DFT results

r2SCAN+rVV10//rev-vdW-DF2 run on reaction 11 Al(C2H5)3(g) + [RuCl4]2(g) → Ru2Al3(s) + 8 Al(C2H5)2Cl(g) + 17/2 C2H4(g) + 17/2 C2H6(g) (remark: this method missed its lab check, putting depositions too far uphill) finished: ΔE_elec of reaction = -14.77 eV, Gibbs reaction energy at 200 °C, all gases at 1 bar each = -23.04 eV, Gibbs reaction energy at 300 °C, all gases at 1 bar each = -24.68 eV, Gibbs reaction energy at 400 °C, all gases at 1 bar each = -26.26 eV
r2SCAN+rVV10//rev-vdW-DF2 run on reaction NbH3Cp2(g) + 4 SiH3N(CH3)2(g) → NbSi2(s) + 2 cyclo[CH(SiH3)CHCHCHCH](g) + 4 CH3NCH2(g) + 13/2 H2(g) (remark: this method missed its lab check, putting depositions too far uphill) finished: ΔE_elec of reaction = 6.00 eV, Gibbs reaction energy at 200 °C, all gases at 1 bar each = 0.44 eV, Gibbs reaction energy at 300 °C, all gases at 1 bar each = -0.53 eV, Gibbs reaction energy at 400 °C, all gases at 1 bar each = -1.52 eV